Crystal; Symmetry; System; Functional; Result
tetragonal HfWS5; I4mm; -; GGA-PBE; volume 35 Å³/atom
HfTiTa2Si8; Pm; -; PET-OMAD-S (machine-learned potential); volume 15 Å³/atom
A-type lutetia; P-3m1; -0.8% [0001] uniaxial strain; GGA-PBE; mean transverse strain 0.198 %
hexagonal Hf3Zr5N8; P-6m2; P-6m2 atomic arrangement with 12% mixed pairs; MACE-MPA-0 (machine-learned potential); formation energy -1.7 eV/atom